Relaxed structures from a DFT study of C substituting for Si at the coincidence interface of B20 CoSi(001) with bcc Ta(110)

They can include metastable forms and reference structures, such as a clean host or a free molecule. Learned potentials proposed many of the starting structures, and made any amorphous part.

A periodic cell (CCo72Si71Ta60), relaxed in r2SCAN with the first 39 atoms held:
204
Lattice="8.7644 0 0 -4.3822 13.1466 0 -0.8282 -0.6811 22.8936" pbc="T T T"
Ta 6.814 1.23 19.333
Ta 3.39 11.872 19.344
Ta 4.036 1.223 19.433
Ta 3.067 3.836 19.439
Ta -1.591 9.248 19.395
Ta 0.177 3.867 19.543
Ta 2.211 6.533 19.49
Ta -0.606 6.578 19.518
Ta 4.35 9.303 19.473
Ta -2.513 11.923 19.539
Ta 1.364 9.167 19.638
Ta 0.454 11.748 19.551
Ta 1.081 1.313 19.651
Ta 6.048 3.891 19.733
Ta 5.11 6.6 19.804
Co 3.717 -0.098 21.542
Co -0.499 -0.012 21.451
Si -1.279 2.252 21.52
Si 2.817 10.682 21.502
Si -1.36 10.786 21.539
Si 2.891 2.192 21.569
Co 3.928 4.419 21.622
Co 3.657 8.494 21.63
Co -0.564 8.584 21.593
Co -0.596 4.449 21.699
Si 6.008 -0.083 21.807
Si -1.608 6.481 21.771
Si 2.978 6.429 21.852
Si -2.849 8.643 21.866
Si 1.578 -0.127 22.225
Co 5.139 2.089 22.169
Si 1.641 4.307 22.166
Co -3.723 10.828 22.197
Co 0.769 2.182 22.435
Si 5.997 4.259 22.443
Co 0.708 6.452 22.447
Si 1.542 8.58 22.363
Co 0.722 10.879 22.38
Co 5.092 6.525 22.614
Co 8.1 1.848 0.712
Co -0.689 10.575 0.749
Si -4.17 12.854 0.741
Co 3.755 1.865 0.771
Co 3.738 10.609 0.793
Si 0.227 12.84 0.829
Si 0.234 4.087 0.916
Si 4.648 4.054 0.865
Co 3.729 6.159 0.945
Si 0.199 8.454 0.908
Co -0.658 6.239 0.959
Si 4.602 8.468 0.982
Si 1.59 1.879 1.626
Si 5.989 1.865 1.56
Si -2.803 10.646 1.584
Si 1.573 10.656 1.64
Si 1.585 6.245 1.72
Co -1.936 12.785 1.652
Co 2.482 12.787 1.696
Co 2.488 4.003 1.766
Co 6.836 4.003 1.755
Si 5.971 6.255 1.788
Co -1.91 8.408 1.824
Co 2.443 8.399 1.768
Co 0.267 0.57 2.944
Co 4.652 0.573 2.96
Si -0.6 2.687 3.048
Co 0.261 9.348 3.019
Co 4.646 9.35 3.04
Si -0.622 11.48 3.005
Si 3.777 11.488 3.022
Si 3.793 2.692 3.062
Co 0.273 4.925 3.067
Co 4.655 4.912 3.064
Si -0.606 7.086 3.135
Si 3.765 7.075 3.119
Si 2.409 0.524 3.826
Si 6.794 0.529 3.833
Co 1.534 2.745 3.932
Co 5.923 2.744 3.935
Si 2.415 4.87 3.92
Si 6.796 4.866 3.928
Si -1.989 9.282 3.895
Si 2.39 9.279 3.877
Co -2.854 11.537 3.885
Co 1.519 11.536 3.89
Co 1.536 7.115 3.97
Co 5.908 7.118 3.988
Co -0.659 1.839 5.214
Co 3.718 1.834 5.212
Co -0.664 10.61 5.164
Co 3.709 10.61 5.163
Si -4.171 12.856 5.219
Si 0.214 12.863 5.223
Si 4.6 4.05 5.316
Si 0.222 4.056 5.308
Co -0.663 6.193 5.252
Co 3.724 6.192 5.255
Si 0.199 8.444 5.259
Si 4.585 8.451 5.261
Si -2.817 10.647 6.005
Si 1.568 10.652 6.024
Si 1.587 1.891 6.096
Si 5.964 1.887 6.087
Si 1.586 6.24 6.114
Si 5.965 6.247 6.136
Co -1.934 8.378 6.134
Co 2.454 8.392 6.103
Co -1.938 12.822 6.072
Co 2.449 12.802 6.075
Co 2.456 4 6.195
Co 6.841 4.019 6.187
Co 0.27 0.573 7.377
Co 4.611 0.581 7.398
Co 0.262 9.32 7.35
Co 4.631 9.339 7.361
Si -0.623 11.492 7.354
Si 3.742 11.458 7.414
Si -0.585 2.725 7.529
Co 0.265 4.948 7.458
Co 4.664 4.937 7.466
Si -0.632 7.055 7.543
Si 3.796 7.105 7.494
Si 3.739 2.682 7.573
Co -2.872 11.49 8.145
Si 6.776 0.504 8.22
Si -2.043 9.304 8.216
Si 2.399 9.291 8.186
Co 1.483 11.559 8.212
Si 2.411 0.46 8.29
Co 5.903 2.709 8.341
Si 2.396 4.883 8.35
Co 1.54 7.108 8.317
Co 1.525 2.736 8.444
Si -1.944 4.9 8.364
Co 5.921 7.175 8.4
Co -0.663 10.592 9.425
Co 3.644 10.548 9.55
Co -0.633 1.733 9.613
Co 3.765 6.247 9.624
Si -4.178 12.678 9.58
Si 0.22 8.421 9.65
Co 3.665 1.708 9.824
Si 4.596 4.017 9.78
Co -0.631 6.168 9.886
Si 0.195 12.765 9.898
Si 4.665 8.571 10.045
Si 0.256 3.978 10.243
Si 1.421 10.587 10.257
Si 6.035 1.712 10.428
Co 2.363 8.515 10.351
Co -2.091 12.349 10.396
Co 2.497 12.655 10.371
Si 1.458 1.57 10.492
Co 6.717 3.944 10.477
Si 5.893 6.25 10.489
Si 1.721 6.335 10.502
Co -1.833 8.646 10.491
Co 2.531 4.04 10.553
C -1.952 10.514 10.716
Ta 0.052 -0.053 12.278
Ta -3.387 10.452 12.255
Ta -0.456 10.579 12.287
Ta -0.837 2.562 12.44
Ta 4.153 5.257 12.366
Ta 0.386 7.854 12.369
Ta 3.013 0.134 12.476
Ta 5.856 0.058 12.505
Ta 4.947 2.742 12.499
Ta 3.29 7.801 12.481
Ta 2.546 10.485 12.454
Ta 2.09 2.707 12.646
Ta -1.642 5.196 12.581
Ta -2.589 7.793 12.629
Ta 1.136 5.209 12.664
Ta -2.423 11.814 14.734
Ta 3.439 11.827 14.733
Ta 1.062 1.271 14.795
Ta 4.016 1.3 14.83
Ta 6.914 1.312 14.813
Ta -1.512 9.226 14.779
Ta 1.396 9.166 14.761
Ta 4.307 9.201 14.794
Ta 0.501 11.783 14.764
Ta 0.157 3.918 14.913
Ta 6.026 3.946 14.902
Ta 3.142 3.971 14.907
Ta -0.667 6.591 14.868
Ta 2.229 6.576 14.901
Ta 5.141 6.553 14.882
Ta 0.077 -0.01 17.098
Ta 2.961 -0.047 17.113
Ta 5.852 -0.036 17.076
Ta -0.851 2.594 17.149
Ta -3.43 10.507 17.115
Ta -0.517 10.519 17.097
Ta 2.386 10.475 17.118
Ta 2.064 2.58 17.178
Ta 5.011 2.645 17.206
Ta 1.2 5.258 17.195
Ta -2.596 7.854 17.187
Ta 0.348 7.908 17.196
Ta 3.268 7.891 17.191
Ta -1.712 5.227 17.264
Ta 4.16 5.294 17.263

A periodic cell (CCo72Si71Ta60), relaxed in r2SCAN with the first 39 atoms held:
204
Lattice="8.7644 0 0 -4.3822 13.1466 0 -0.8282 -0.6811 22.8936" pbc="T T T"
Ta 6.814 1.23 19.333
Ta 3.39 11.872 19.344
Ta 4.036 1.223 19.433
Ta 3.067 3.836 19.439
Ta -1.591 9.248 19.395
Ta 0.177 3.867 19.543
Ta 2.211 6.533 19.49
Ta -0.606 6.578 19.518
Ta 4.35 9.303 19.473
Ta -2.513 11.923 19.539
Ta 1.364 9.167 19.638
Ta 0.454 11.748 19.551
Ta 1.081 1.313 19.651
Ta 6.048 3.891 19.733
Ta 5.11 6.6 19.804
Co 3.717 -0.098 21.542
Co -0.499 -0.012 21.451
Si -1.279 2.252 21.52
Si 2.817 10.682 21.502
Si -1.36 10.786 21.539
Si 2.891 2.192 21.569
Co 3.928 4.419 21.622
Co 3.657 8.494 21.63
Co -0.564 8.584 21.593
Co -0.596 4.449 21.699
Si 6.008 -0.083 21.807
Si -1.608 6.481 21.771
Si 2.978 6.429 21.852
Si -2.849 8.643 21.866
Si 1.578 -0.127 22.225
Co 5.139 2.089 22.169
Si 1.641 4.307 22.166
Co -3.723 10.828 22.197
Co 0.769 2.182 22.435
Si 5.997 4.259 22.443
Co 0.708 6.452 22.447
Si 1.542 8.58 22.363
Co 0.722 10.879 22.38
Co 5.092 6.525 22.614
Co -0.642 1.849 0.713
Si -4.147 12.855 0.745
Co 3.778 1.864 0.769
Co -0.664 10.578 0.753
Co 3.759 10.609 0.793
Si 0.251 12.843 0.833
Si 0.255 4.093 0.915
Si 4.671 4.057 0.864
Co 3.752 6.161 0.946
Si 0.222 8.459 0.913
Co -0.636 6.242 0.959
Si 4.625 8.475 0.985
Si 1.619 1.881 1.624
Si 6.016 1.866 1.559
Si -2.776 10.65 1.586
Si 1.601 10.661 1.643
Si 1.612 6.254 1.719
Co -1.907 12.784 1.658
Co 2.511 12.785 1.704
Co 2.516 4.007 1.764
Co 6.863 4.007 1.754
Si 5.999 6.264 1.787
Co -1.881 8.414 1.829
Co 2.47 8.406 1.774
Co 0.311 0.567 2.949
Co 4.699 0.571 2.965
Si -0.558 2.69 3.038
Co 0.305 9.353 3.029
Co 4.69 9.355 3.048
Si -0.576 11.483 3.017
Si 3.82 11.489 3.028
Si 3.836 2.694 3.054
Co 0.315 4.931 3.063
Co 4.697 4.917 3.06
Si -0.56 7.098 3.136
Si 3.807 7.085 3.116
Si 2.46 0.523 3.83
Si 6.842 0.526 3.838
Co 1.581 2.748 3.918
Co 5.971 2.745 3.925
Si 2.461 4.88 3.912
Si 6.845 4.876 3.921
Si -1.934 9.292 3.904
Si 2.437 9.288 3.893
Co -2.802 11.535 3.893
Co 1.572 11.534 3.904
Co 1.582 7.132 3.974
Co 5.953 7.129 3.985
Co -0.596 1.84 5.198
Co 3.787 1.834 5.199
Co -0.601 6.206 5.248
Co 3.775 6.203 5.246
Co -0.591 10.617 5.19
Co 3.767 10.613 5.178
Si -4.11 12.854 5.219
Si 0.279 12.856 5.233
Si 0.282 4.067 5.296
Si 4.66 4.059 5.297
Si 0.267 8.461 5.282
Si 4.638 8.457 5.269
Si -2.738 10.647 6.017
Si 1.657 1.897 6.068
Si 6.04 1.887 6.073
Si 1.645 6.261 6.116
Si 6.03 6.256 6.118
Co -1.86 8.385 6.136
Co 2.506 8.416 6.14
Si 1.632 10.665 6.07
Co -1.853 12.806 6.079
Co 2.515 12.793 6.101
Co 2.521 4.013 6.174
Co 6.905 4.022 6.165
Co 0.346 0.585 7.356
Co 4.736 0.576 7.388
Co 4.738 4.945 7.438
Co 0.337 4.957 7.443
Co 0.327 9.341 7.406
Co 4.721 9.332 7.359
Si 3.82 11.463 7.412
Si -0.513 2.733 7.5
Si 3.845 2.696 7.527
Si -0.549 7.07 7.549
Si 3.85 7.105 7.483
Si -0.509 11.507 7.452
Si 2.519 0.535 8.216
Si -1.917 9.286 8.23
Co -2.772 11.496 8.166
Si 6.875 0.492 8.26
Co 5.995 2.714 8.324
Si -1.867 4.898 8.336
Si 2.462 4.886 8.326
Co 1.607 7.131 8.341
Si 2.446 9.322 8.261
Co 1.611 2.766 8.38
Co 5.992 7.147 8.365
Co 1.603 11.529 8.369
Co 3.808 10.558 9.521
Si -4.043 12.801 9.512
Co -0.527 1.804 9.606
Co 3.818 6.193 9.594
Co -0.577 10.578 9.56
Co 3.877 1.73 9.719
Si 0.322 8.506 9.7
Si 4.685 4.015 9.763
Co -0.528 6.175 9.842
Si 4.695 8.431 9.883
Si 0.375 12.7 10.025
Si 0.343 4.002 10.2
Si -2.769 10.629 10.275
Co -1.884 12.658 10.262
Si 1.646 1.684 10.42
Si 6.141 1.732 10.433
Co 2.532 8.484 10.394
Co 2.708 12.688 10.425
Co 2.61 3.991 10.545
Co 6.815 3.961 10.455
Si 5.969 6.214 10.459
Si 1.77 6.326 10.507
Co -1.861 8.472 10.459
Ta 1.591 10.531 11.212
Ta 0.378 -0.034 12.212
Ta 0.168 7.925 12.327
Ta 4.453 10.129 12.261
Ta -1.163 10.602 12.331
C 3.04 11.767 12.28
Ta 3.18 0.263 12.415
Ta -0.8 2.574 12.431
Ta 4.109 5.295 12.35
Ta 4.973 2.833 12.469
Ta 5.961 0.178 12.588
Ta -1.659 5.212 12.588
Ta 3.035 7.737 12.611
Ta -2.765 7.757 12.63
Ta 2.083 2.746 12.675
Ta 1.111 5.235 12.659
Ta -2.565 11.809 14.645
Ta 3.283 11.778 14.552
Ta 1.269 9.215 14.66
Ta 0.327 11.818 14.708
Ta 1.066 1.295 14.813
Ta 4.008 1.334 14.845
Ta -1.667 9.194 14.79
Ta 6.925 1.339 14.857
Ta 0.145 3.93 14.915
Ta 6.012 3.944 14.916
Ta 3.13 3.986 14.927
Ta 5.089 6.527 14.924
Ta -0.747 6.613 14.873
Ta 4.182 9.149 14.911
Ta 2.136 6.602 14.96
Ta 2.93 -0.05 17.111
Ta 5.826 -0.053 17.064
Ta 0.045 -0.026 17.081
Ta -3.484 10.516 17.117
Ta -0.58 10.519 17.064
Ta 2.307 10.476 17.078
Ta -0.85 2.589 17.16
Ta 2.058 2.575 17.182
Ta 5.002 2.635 17.223
Ta 1.172 5.265 17.203
Ta -2.636 7.859 17.212
Ta 0.299 7.934 17.189
Ta 3.208 7.9 17.234
Ta -1.736 5.232 17.27
Ta 4.136 5.289 17.276

A periodic cell (CCo72Si71Ta60), relaxed in r2SCAN with the first 39 atoms held:
204
Lattice="8.7644 0 0 -4.3822 13.1466 0 -0.8282 -0.6811 22.8936" pbc="T T T"
Ta 6.814 1.23 19.333
Ta 3.39 11.872 19.344
Ta 4.036 1.223 19.433
Ta 3.067 3.836 19.439
Ta -1.591 9.248 19.395
Ta 0.177 3.867 19.543
Ta 2.211 6.533 19.49
Ta -0.606 6.578 19.518
Ta 4.35 9.303 19.473
Ta -2.513 11.923 19.539
Ta 1.364 9.167 19.638
Ta 0.454 11.748 19.551
Ta 1.081 1.313 19.651
Ta 6.048 3.891 19.733
Ta 5.11 6.6 19.804
Co 3.717 -0.098 21.542
Co -0.499 -0.012 21.451
Si -1.279 2.252 21.52
Si 2.817 10.682 21.502
Si -1.36 10.786 21.539
Si 2.891 2.192 21.569
Co 3.928 4.419 21.622
Co 3.657 8.494 21.63
Co -0.564 8.584 21.593
Co -0.596 4.449 21.699
Si 6.008 -0.083 21.807
Si -1.608 6.481 21.771
Si 2.978 6.429 21.852
Si -2.849 8.643 21.866
Si 1.578 -0.127 22.225
Co 5.139 2.089 22.169
Si 1.641 4.307 22.166
Co -3.723 10.828 22.197
Co 0.769 2.182 22.435
Si 5.997 4.259 22.443
Co 0.708 6.452 22.447
Si 1.542 8.58 22.363
Co 0.722 10.879 22.38
Co 5.092 6.525 22.614
Co 8.098 1.853 0.711
Co -0.689 10.58 0.749
Si -4.171 12.859 0.74
Co 3.752 1.869 0.771
Co 3.737 10.613 0.792
Si 0.227 12.844 0.828
Si 0.232 4.09 0.916
Si 4.646 4.058 0.865
Co 3.726 6.163 0.945
Si 0.199 8.458 0.907
Co -0.659 6.243 0.959
Si 4.602 8.472 0.98
Si 1.587 1.886 1.626
Si 5.987 1.872 1.559
Si -2.804 10.653 1.582
Si 1.574 10.664 1.639
Si 1.582 6.252 1.72
Co -1.938 12.793 1.651
Co 2.479 12.796 1.694
Co 2.484 4.011 1.764
Co 6.833 4.01 1.754
Si 5.969 6.261 1.787
Co -1.91 8.415 1.82
Co 2.442 8.407 1.767
Co 0.26 0.58 2.942
Co 4.65 0.584 2.957
Si -0.607 2.696 3.048
Co 0.262 9.358 3.015
Co 4.645 9.361 3.036
Si -0.62 11.492 3.001
Si 3.775 11.5 3.019
Si 3.787 2.702 3.06
Co 0.267 4.934 3.066
Co 4.65 4.921 3.061
Si -0.607 7.095 3.133
Si 3.763 7.084 3.116
Si 2.403 0.538 3.823
Si 6.79 0.541 3.834
Co 1.523 2.758 3.929
Co 5.915 2.756 3.934
Si 2.409 4.881 3.918
Si 6.792 4.877 3.926
Si -1.987 9.296 3.886
Si 2.391 9.292 3.876
Co -2.857 11.553 3.879
Co 1.521 11.552 3.889
Co 1.535 7.128 3.967
Co 5.904 7.127 3.981
Co -0.674 1.85 5.216
Co 3.702 1.852 5.205
Co -0.667 6.208 5.249
Co -0.658 10.629 5.154
Co 3.706 10.629 5.159
Si -4.18 12.873 5.225
Si 0.215 12.885 5.216
Si 0.208 4.065 5.312
Si 4.589 4.066 5.31
Co 3.716 6.209 5.253
Si 0.206 8.46 5.252
Si 4.58 8.464 5.253
Si -2.808 10.659 5.984
Si 1.573 10.675 6.024
Si 1.564 1.91 6.097
Si 5.953 1.912 6.089
Si 1.58 6.259 6.114
Si 5.959 6.259 6.132
Co -1.928 8.383 6.108
Co 2.452 8.411 6.109
Co -1.936 12.842 6.058
Co 2.439 12.833 6.102
Co 2.442 4.017 6.187
Co 6.829 4.037 6.179
Co 0.278 9.34 7.345
Co 4.644 9.361 7.332
Si -0.591 11.53 7.341
Co 0.225 0.603 7.384
Co 4.61 0.617 7.388
Co 0.251 4.963 7.449
Si 3.726 11.475 7.408
Co 4.649 4.959 7.456
Si -0.631 7.064 7.54
Si 3.795 7.127 7.505
Si -0.652 2.732 7.582
Si 3.724 2.713 7.571
Co -2.866 11.517 8.119
Si 2.39 0.528 8.236
Si -1.976 9.27 8.166
Si 2.422 9.305 8.209
Co 1.512 11.568 8.229
Si 6.712 0.571 8.29
Co 5.882 2.744 8.321
Si 2.379 4.901 8.337
Co 1.538 7.138 8.316
Co 1.451 2.779 8.438
Si -1.963 4.897 8.365
Co 5.912 7.177 8.394
Co -0.656 10.633 9.386
Si -4.168 12.737 9.534
Co 3.755 6.231 9.632
Co 3.725 10.542 9.605
Co 3.59 1.762 9.736
Si 0.211 8.477 9.656
Co -0.75 1.744 9.8
Si 4.572 3.963 9.775
Co -0.628 6.179 9.84
Si 4.614 -0.259 10.003
Si -2.78 10.555 10.122
Si 4.626 8.46 10.244
Si 0.205 3.995 10.252
Si 1.398 10.629 10.273
Co -2.042 12.586 10.3
Co 2.343 8.537 10.372
Co 2.526 12.64 10.352
Si 1.457 1.641 10.464
Co 6.67 3.958 10.499
Co 2.489 4.052 10.53
Si 5.905 6.219 10.472
Si 1.695 6.348 10.48
Co -1.843 8.54 10.463
C 7.005 1.173 11.307
Ta 0.07 -0.035 12.229
Ta -0.603 10.497 12.198
Ta 5.118 2.588 12.252
Ta 4.239 5.151 12.345
Ta 3.046 0.095 12.441
Ta 0.356 7.838 12.364
Ta -0.724 2.589 12.524
Ta 3.28 7.72 12.518
Ta -3.486 10.356 12.493
Ta 2.499 10.404 12.479
Ta 5.856 -0.067 12.591
Ta 2.188 2.699 12.63
Ta -1.592 5.187 12.558
Ta -2.605 7.755 12.63
Ta 1.2 5.206 12.659
Ta 1.098 1.253 14.785
Ta 4.06 1.284 14.77
Ta 6.064 3.894 14.837
Ta 1.381 9.13 14.786
Ta -1.517 9.197 14.799
Ta 4.288 9.154 14.843
Ta 0.447 11.727 14.782
Ta -2.437 11.793 14.75
Ta 3.418 11.805 14.757
Ta 6.934 1.295 14.851
Ta 0.222 3.902 14.919
Ta 3.189 3.94 14.872
Ta -0.654 6.55 14.871
Ta 2.248 6.538 14.921
Ta 5.17 6.493 14.893
Ta 2.96 -0.051 17.1
Ta 0.076 -0.013 17.113
Ta 5.848 -0.049 17.085
Ta -3.439 10.501 17.124
Ta -0.526 10.506 17.11
Ta 2.374 10.465 17.134
Ta -0.832 2.59 17.156
Ta 2.089 2.568 17.166
Ta 5.029 2.628 17.192
Ta 1.213 5.247 17.201
Ta -2.594 7.831 17.204
Ta 0.342 7.894 17.195
Ta 3.27 7.863 17.204
Ta -1.699 5.207 17.261
Ta 4.179 5.262 17.256

A periodic cell (CCo72Si71Ta60), relaxed in r2SCAN with the first 39 atoms held:
204
Lattice="8.7644 0 0 -4.3822 13.1466 0 -0.8282 -0.6811 22.8936" pbc="T T T"
Ta 6.814 1.23 19.333
Ta 3.39 11.872 19.344
Ta 4.036 1.223 19.433
Ta 3.067 3.836 19.439
Ta -1.591 9.248 19.395
Ta 0.177 3.867 19.543
Ta 2.211 6.533 19.49
Ta -0.606 6.578 19.518
Ta 4.35 9.303 19.473
Ta -2.513 11.923 19.539
Ta 1.364 9.167 19.638
Ta 0.454 11.748 19.551
Ta 1.081 1.313 19.651
Ta 6.048 3.891 19.733
Ta 5.11 6.6 19.804
Co 3.717 -0.098 21.542
Co -0.499 -0.012 21.451
Si -1.279 2.252 21.52
Si 2.817 10.682 21.502
Si -1.36 10.786 21.539
Si 2.891 2.192 21.569
Co 3.928 4.419 21.622
Co 3.657 8.494 21.63
Co -0.564 8.584 21.593
Co -0.596 4.449 21.699
Si 6.008 -0.083 21.807
Si -1.608 6.481 21.771
Si 2.978 6.429 21.852
Si -2.849 8.643 21.866
Si 1.578 -0.127 22.225
Co 5.139 2.089 22.169
Si 1.641 4.307 22.166
Co -3.723 10.828 22.197
Co 0.769 2.182 22.435
Si 5.997 4.259 22.443
Co 0.708 6.452 22.447
Si 1.542 8.58 22.363
Co 0.722 10.879 22.38
Co 5.092 6.525 22.614
Co -0.653 1.863 0.714
Si -4.157 12.868 0.742
Co 3.766 1.877 0.77
Co -0.677 10.589 0.753
Co 3.749 10.619 0.793
Si 0.241 12.854 0.83
Si 0.247 4.105 0.917
Si 4.661 4.071 0.867
Co 3.74 6.176 0.95
Si 0.211 8.469 0.912
Co -0.647 6.253 0.961
Si 4.617 8.483 0.985
Si 1.606 1.902 1.627
Si 6.003 1.888 1.558
Si -2.789 10.668 1.587
Si 1.589 10.677 1.643
Si 1.6 6.273 1.724
Co -1.923 12.805 1.656
Co 2.497 12.806 1.697
Co 2.501 4.03 1.766
Co 6.85 4.031 1.76
Si 5.987 6.284 1.793
Co -1.896 8.434 1.83
Co 2.457 8.425 1.774
Co 0.286 0.596 2.943
Co 4.674 0.601 2.956
Si -0.578 2.72 3.041
Co 0.283 9.378 3.027
Co 4.669 9.381 3.046
Si -0.6 11.509 3.008
Si 3.8 11.516 3.023
Si 3.815 2.726 3.055
Co 4.676 4.947 3.064
Co 0.294 4.961 3.067
Si -0.581 7.124 3.139
Si 3.79 7.113 3.123
Si 2.432 0.562 3.824
Si 6.817 0.565 3.829
Co 1.555 2.789 3.921
Co 5.944 2.788 3.924
Si 2.442 4.918 3.92
Si 6.823 4.914 3.929
Si -1.964 9.325 3.906
Si 2.419 9.318 3.888
Co -2.829 11.571 3.892
Co 1.544 11.567 3.892
Co 1.56 7.164 3.976
Co 5.934 7.168 3.993
Co -0.63 1.887 5.202
Co 3.742 1.888 5.198
Co -0.636 10.655 5.177
Co 3.748 10.655 5.174
Si -4.148 12.897 5.211
Si 0.243 12.908 5.211
Si 0.252 4.115 5.303
Si 4.634 4.111 5.311
Co -0.635 6.253 5.26
Co 3.755 6.253 5.261
Si 0.23 8.494 5.279
Si 4.623 8.504 5.283
Si -2.77 10.709 6.04
Si 1.603 10.699 6.033
Si 5.999 1.946 6.063
Si 1.608 1.965 6.084
Si 1.621 6.313 6.125
Si 6.006 6.319 6.144
Co 2.488 8.455 6.133
Co 2.473 12.846 6.074
Co -1.902 12.871 6.064
Co 2.49 4.077 6.186
Co 6.875 4.08 6.178
Co -1.897 8.451 6.172
Co 0.268 0.616 7.347
Co 4.657 0.651 7.362
Co 0.312 5.015 7.448
Co 0.317 9.383 7.369
Co 4.678 9.416 7.38
Si 3.777 11.492 7.417
Si -0.574 11.561 7.374
Si -0.542 2.784 7.518
Co 4.71 5.02 7.461
Si 3.836 7.181 7.515
Si 3.791 2.785 7.555
Si -0.586 7.128 7.572
Si 6.786 0.573 8.207
Si 2.484 0.678 8.158
Si 2.471 9.374 8.248
Co 1.525 11.592 8.222
Co -2.786 11.653 8.228
Co 5.95 2.782 8.302
Co 1.581 7.191 8.341
Si -2.013 9.375 8.293
Co 1.574 2.828 8.404
Si -1.892 4.957 8.356
Si 2.44 4.959 8.356
Co 5.96 7.24 8.408
Co -0.621 10.663 9.428
Si -4.318 12.779 9.449
Co -0.629 1.844 9.643
Co 3.823 6.332 9.641
Co 3.818 1.857 9.748
Si 0.249 8.508 9.705
Co 3.81 10.619 9.714
Si 4.657 4.104 9.752
Co -0.564 6.189 9.858
Si 0.077 12.816 10.011
Si 0.342 3.952 10.223
Si 4.716 8.566 10.23
Co 1.774 0.663 10.307
Si 1.442 10.667 10.288
Co 2.448 12.701 10.34
Si 6.024 1.731 10.373
Co 2.393 8.581 10.4
Co 6.76 3.98 10.47
Co 2.614 4.148 10.537
Si 5.963 6.271 10.484
Si 1.757 6.374 10.504
Co -1.79 8.589 10.523
Si -2.5 11.348 10.453
C 0.5 1.637 11.165
Ta 0.011 -0.247 12.242
Ta -0.54 10.369 12.229
Ta 2.947 -0.128 12.389
Ta -0.944 2.49 12.417
Ta 2.02 2.524 12.375
Ta 4.869 2.688 12.431
Ta 4.167 5.224 12.365
Ta 0.363 7.76 12.402
Ta 5.771 -0.014 12.457
Ta 3.26 7.734 12.535
Ta -3.476 10.238 12.488
Ta 2.476 10.385 12.527
Ta 1.161 5.133 12.627
Ta -1.63 5.172 12.579
Ta -2.591 7.729 12.658
Ta 1.052 1.204 14.743
Ta 3.962 1.234 14.749
Ta 0.447 11.716 14.747
Ta 6.866 1.239 14.786
Ta 3.119 3.869 14.818
Ta 1.375 9.095 14.813
Ta -1.52 9.153 14.837
Ta -2.47 11.743 14.772
Ta 3.391 11.761 14.775
Ta 0.161 3.833 14.862
Ta 6.018 3.866 14.85
Ta -0.667 6.497 14.899
Ta 2.226 6.48 14.911
Ta 5.145 6.462 14.916
Ta 4.275 9.12 14.876
Ta 2.945 -0.067 17.101
Ta 5.837 -0.06 17.07
Ta 0.058 -0.023 17.094
Ta 2.061 2.542 17.139
Ta -0.859 2.562 17.125
Ta -3.442 10.489 17.137
Ta -0.527 10.497 17.111
Ta 2.367 10.455 17.144
Ta 4.993 2.6 17.169
Ta 1.197 5.203 17.181
Ta -2.607 7.803 17.216
Ta 3.257 7.836 17.214
Ta 0.336 7.866 17.203
Ta -1.718 5.175 17.266
Ta 4.153 5.231 17.25
